Simulation summary

At the r²SCAN level, ZrLi$_2$P$_2$ [P-3m1, #164] shows a Zr 4d partial density of states at the Fermi level per eV per Zr atom of 0.091 and a P 3p partial density of states at the Fermi level per eV per P atom of 0.026.

At the r²SCAN level, VTiCAs [P-3m1, #164] shows a Ti 3d partial density of states at the Fermi level per eV per Ti atom of 0.44, a V 3d partial density of states at the Fermi level per eV per V atom of 0.43, a C 2p partial density of states at the Fermi level per eV per C atom of 0.036, an As 4s partial density of states at the Fermi level per eV per As atom of 0.010 and an As 4p partial density of states at the Fermi level per eV per As atom of 0.065.

At the r²SCAN level, Sc6Rh5In [Immm] shows a Sc 3d partial density of states at the Fermi level per eV per Sc atom of 0.35, a Rh 4d partial density of states at the Fermi level per eV per Rh atom of 0.37, an In 5s partial density of states at the Fermi level per eV per In atom of 0.10 and an In 5p partial density of states at the Fermi level per eV per In atom of 0.41.

At the r²SCAN level, Hf$_4$ZnN$_3$ [P6$_3$/mmc, #194] shows a Zn 3d partial density of states at the Fermi level per eV per Zn atom of 0.027, a Hf 5d partial density of states at the Fermi level per eV per Hf atom of 0.52 and a N 2p partial density of states at the Fermi level per eV per N atom of 0.069.

At the r²SCAN level, Ta$_2$ScO$_6$ [P321, #150] shows a Sc 3d partial density of states at the Fermi level per eV per Sc atom of 0.39, a Ta 5d partial density of states at the Fermi level per eV per Ta atom of 1.09 and an O 2p partial density of states at the Fermi level per eV per O atom of 0.055.

According to r²SCAN+rVV10, Ca4InSnP2 [Amm2] has a Ca 3d partial density of states at the Fermi level per eV per Ca atom of 0.12, an In 5s partial density of states at the Fermi level per eV per In atom of 0.10, an In 5p partial density of states at the Fermi level per eV per In atom of 0.49, a Sn 5s partial density of states at the Fermi level per eV per Sn atom of 0.033, a Sn 5p partial density of states at the Fermi level per eV per Sn atom of 0.62 and a P 3p partial density of states at the Fermi level per eV per P atom of 0.16.

At the r²SCAN level, Ga$_3$Au$_9$Ca$_2$ [C222, #21] shows a Ca 3d partial density of states at the Fermi level per eV per Ca atom of 0.33, an Au 5d partial density of states at the Fermi level per eV per Au atom of 0.068, a Ga 4s partial density of states at the Fermi level per eV per Ga atom of 0.071 and a Ga 4p partial density of states at the Fermi level per eV per Ga atom of 0.35.

At the r²SCAN level, CaLa4Y15 [P4/mmm] shows a Ca 3d partial density of states at the Fermi level per eV per Ca atom of 0.39, a La 5d partial density of states at the Fermi level per eV per La atom of 0.88, a La 4f partial density of states at the Fermi level per eV per La atom of 0.095 and an Y 4d partial density of states at the Fermi level per eV per Y atom of 0.80.

At the r²SCAN level, FeV$_8$ [I4/mmm, #139] shows a V 3d partial density of states at the Fermi level per eV per V atom of 1.00 and a Fe 3d partial density of states at the Fermi level per eV per Fe atom of 0.45.

At the r²SCAN+rVV10 level, UMnLiSe$_4$ [Imma, #74] shows a Mn 3d partial density of states at the Fermi level per eV per Mn atom of 0.27, a U 6d partial density of states at the Fermi level per eV per U atom of 0.086, a U 5f partial density of states at the Fermi level per eV per U atom of 0.80 and a Se 4p partial density of states at the Fermi level per eV per Se atom of 0.20.

At the r²SCAN level, Ag$_4$Mg [C2/m, #12] shows an Ag 4d partial density of states at the Fermi level per eV per Ag atom of 0.035.

According to r²SCAN, CuPd$_8$Sr$_3$ [R3m, #160] has a Sr 4d partial density of states at the Fermi level per eV per Sr atom of 0.17, a Pd 4d partial density of states at the Fermi level per eV per Pd atom of 0.58 and a Cu 3d partial density of states at the Fermi level per eV per Cu atom of 0.054.

At the r²SCAN level, HfNbO4 [P2_1/c, monoclinic] shows a Hf 5d partial density of states at the Fermi level per eV per Hf atom of 0.018, a Nb 4d partial density of states at the Fermi level per eV per Nb atom of 0.53 and an O 2p partial density of states at the Fermi level per eV per O atom of 0.029.

At the r²SCAN level, Ni$_2$Hf$_2$Mg$_3$ [Cmmm, #65] shows a Hf 5d partial density of states at the Fermi level per eV per Hf atom of 0.63 and a Ni 3d partial density of states at the Fermi level per eV per Ni atom of 0.22.

According to r²SCAN, ZnAu$_8$Sc$_2$ [Immm, #71] has a Sc 3d partial density of states at the Fermi level per eV per Sc atom of 0.73, an Au 5d partial density of states at the Fermi level per eV per Au atom of 0.057 and a Zn 3d partial density of states at the Fermi level per eV per Zn atom of 0.007.

According to r²SCAN, Al$_6$CoSi$_2$ [P-62m, #189] has a Co 3d partial density of states at the Fermi level per eV per Co atom of 0.21, an Al 3p partial density of states at the Fermi level per eV per Al atom of 0.11 and a Si 3p partial density of states at the Fermi level per eV per Si atom of 0.14.

At the r²SCAN level, GaIrFeNb [F-43m, #216] shows a Nb 4d partial density of states at the Fermi level per eV per Nb atom of 0.26, a Fe 3d partial density of states at the Fermi level per eV per Fe atom of 0.55, an Ir 5d partial density of states at the Fermi level per eV per Ir atom of 0.25, a Ga 4s partial density of states at the Fermi level per eV per Ga atom of 0.013 and a Ga 4p partial density of states at the Fermi level per eV per Ga atom of 0.13.

According to r²SCAN, BaSrNi4Si2 [P-6m2] has a Ba 5d partial density of states at the Fermi level per eV per Ba atom of 0.59, a Sr 4d partial density of states at the Fermi level per eV per Sr atom of 0.33, a Ni 3d partial density of states at the Fermi level per eV per Ni atom of 0.60 and a Si 3p partial density of states at the Fermi level per eV per Si atom of 0.44.

At the r²SCAN level, In$_4$Pt$_2$YCa [Amm2, #38] shows a Ca 3d partial density of states at the Fermi level per eV per Ca atom of 0.32, an Y 4d partial density of states at the Fermi level per eV per Y atom of 0.74, a Pt 5d partial density of states at the Fermi level per eV per Pt atom of 0.17, an In 5s partial density of states at the Fermi level per eV per In atom of 0.047 and an In 5p partial density of states at the Fermi level per eV per In atom of 0.38.

According to r²SCAN, Nb2MnPd [P4/mmm] has a Nb 4d partial density of states at the Fermi level per eV per Nb atom of 0.61, a Mn 3d partial density of states at the Fermi level per eV per Mn atom of 0.22 and a Pd 4d partial density of states at the Fermi level per eV per Pd atom of 0.12.

According to r²SCAN, CaIr3Ge7 [R-3c] has a Ca 3d partial density of states at the Fermi level per eV per Ca atom of 0.17, an Ir 5d partial density of states at the Fermi level per eV per Ir atom of 0.22, a Ge 4s partial density of states at the Fermi level per eV per Ge atom of 0.036 and a Ge 4p partial density of states at the Fermi level per eV per Ge atom of 0.22.

According to r²SCAN, rhombohedral Ni$_{2}$IrPdAl$_{4}$ [R-3m] has a Ni 3d partial density of states at the Fermi level per eV per Ni atom of 0.48, an Ir 5d partial density of states at the Fermi level per eV per Ir atom of 0.44, a Pd 4d partial density of states at the Fermi level per eV per Pd atom of 0.14 and an Al 3p partial density of states at the Fermi level per eV per Al atom of 0.18.

According to r²SCAN, Al$_2$In$_2$Y$_3$ [C2/m, #12] has an Y 4d partial density of states at the Fermi level per eV per Y atom of 1.01, an In 5s partial density of states at the Fermi level per eV per In atom of 0.024, an In 5p partial density of states at the Fermi level per eV per In atom of 0.33 and an Al 3p partial density of states at the Fermi level per eV per Al atom of 0.32.

According to r²SCAN, In$_3$Pt$_4$La$_2$Ge [P-4m2, #115] has a La 5d partial density of states at the Fermi level per eV per La atom of 0.82, a La 4f partial density of states at the Fermi level per eV per La atom of 0.10, a Pt 5d partial density of states at the Fermi level per eV per Pt atom of 0.26, an In 5s partial density of states at the Fermi level per eV per In atom of 0.073, an In 5p partial density of states at the Fermi level per eV per In atom of 0.55 and a Ge 4s partial density of states at the Fermi level per eV per Ge atom of 0.028.